## PtSb2 (Pnnm)
r²SCAN results
ε2 at 0.5 eV excluding the intraband (Drude) term: 11
ε2 at 0.75 eV excluding the intraband (Drude) term: 5.3
ε2 at 1 eV excluding the intraband (Drude) term: 11
ε2 at 1.25 eV excluding the intraband (Drude) term: 17
ε2 at 1.5 eV excluding the intraband (Drude) term: 23
ε2 at 2 eV excluding the intraband (Drude) term: 28

## CoIrAs6 (C2/m)
r²SCAN results
formation enthalpy: -0.38 eV per atom

## niobium cobalt boride (Nb2CoB2) (P4/mbm)
r²SCAN results
elastic constant C11: 404 GPa
elastic constant C12: 169 GPa
elastic constant C13: 179 GPa
elastic constant C33: 438 GPa
elastic constant C44: 235 GPa
elastic constant C66: 200 GPa

## NiPdPt4 intermetallic (P4/mmm)
r²SCAN results
ε2 at 3 eV excluding the intraband (Drude) term: 11
ε2 at 5 eV excluding the intraband (Drude) term: 4.8